Computed values

| Crystal | Symmetry | Functional | Remark | Result |
|---|---|---|---|---|
| LuMnSiO5 | C2/c | r2SCAN meta-GGA | - | largest atomic magnetic moment 3.12 Bohr magnetons; net magnetization 0.00 T; energy of the lowest non-ferromagnetic order relative to the ferromagnetic state -12 meV per magnetic atom |
| Li10Rh2H7 | P-3m1 | r2SCAN meta-GGA | the magnetic order is undecided | largest atomic magnetic moment 0.25 Bohr magnetons; energy of the lowest non-ferromagnetic order relative to the ferromagnetic state -0.7 meV per magnetic atom |
| BaIr2O5 | Imma | r2SCANh | - | largest atomic magnetic moment 0.73 Bohr magnetons; net magnetization 0.08 T |
| Cr3Ni3Pd | P63/mmc | r2SCAN meta-GGA | - | largest atomic magnetic moment 3.16 Bohr magnetons; net magnetization 0.66 T; modulus of the electron spin polarization P(EF) 15 %; energy of the lowest non-ferromagnetic order relative to the ferromagnetic state -105 meV per magnetic atom |
| Ni6Ir | C2/m | r2SCAN meta-GGA | - | largest atomic magnetic moment 0.88 Bohr magnetons; net magnetization 0.79 T; modulus of the electron spin polarization P(EF) 63 %; energy of the lowest non-ferromagnetic order relative to the ferromagnetic state 21 meV per magnetic atom |
| Lu3Cr2Si3 | Cmcm | r2SCAN meta-GGA | - | largest atomic magnetic moment 3.02 Bohr magnetons; net magnetization 0.00 T; modulus of the electron spin polarization P(EF) 0.00 %; energy of the lowest non-ferromagnetic order relative to the ferromagnetic state -66.5 meV per magnetic atom |
| InAlSn3N4 | P3m1 | r2SCAN+rVV10 | the magnetic order is undecided | largest atomic magnetic moment 0.29 Bohr magnetons; net magnetization 0.04 T; modulus of the electron spin polarization P(EF) 39 %; energy of the lowest non-ferromagnetic order relative to the ferromagnetic state 0.0 meV per magnetic atom |
| CuMgNiCoSe4 | Cmm2 | r2SCAN+rVV10 | - | largest atomic magnetic moment 1.79 Bohr magnetons; net magnetization 0.05 T; modulus of the electron spin polarization P(EF) 7 %; energy of the lowest non-ferromagnetic order relative to the ferromagnetic state -35 meV per magnetic atom |